{"compound": "CoCs4O4", "space_group": "No. 114", "method": "GGA-PBE", "calculated density [g/cm3]": 4.29, "E_coh [eV per atom]": 3.44}
{"compound": "MoSTe", "space_group": "No. 216", "method": "r²SCAN+D4", "mean atomic volume [Å^3/atom]": 22.4}
{"compound": "Ag2BaSe4Sn", "space_group": "No. 121", "method": "r2SCAN meta-GGA", "ΔEf [eV per atom]": -0.86}
{"compound": "Fe3Ti2Zr", "space_group": "No. 194", "method": "r2SCAN meta-GGA", "mean atomic volume [Å^3/atom]": 15.2}
{"compound": "BeNiTh", "space_group": "No. 62", "method": "r2SCAN meta-GGA", "mean atomic volume [Å^3/atom]": 16.7}
{"compound": "As2In2Sr", "space_group": "No. 194", "method": "r2SCAN meta-GGA", "calculated density [g/cm3]": 5.44, "signed distance to the hull of all other phases (positive above) [meV per atom]": -62, "E_coh [eV per atom]": 3.27, "DOS at the Fermi level [per eV per atom]": 0.00}
{"compound": "Mg2PtSi", "space_group": "P63/mmc", "method": "r²SCAN+rVV10", "net magnetic moment μ [μB/atom]": 0.00}
{"compound": "La3Pd4Zn4", "space_group": "No. 71", "method": "r2SCAN meta-GGA", "ΔEf [eV per atom]": -0.72}
{"compound": "AuCl7Ta", "space_group": "No. 5", "system": "without spin polarization", "method": "r²SCAN+D4", "ΔEf [eV per atom]": -1.22}
{"compound": "Co2MoV", "space_group": "No. 225", "method": "r2SCAN meta-GGA", "bulk modulus B [GPa]": 223}
{"compound": "Cl6MnNiTl2", "space_group": "No. 123", "method": "r²SCAN+U+rVV10", "calculated density [g/cm3]": 5.19, "signed distance to the hull of all other phases (positive above) [meV per atom]": 24}
{"compound": "Be2Ni2Si", "space_group": "No. 156", "method": "GGA-PBEsol", "ΔEf [eV per atom]": -0.42}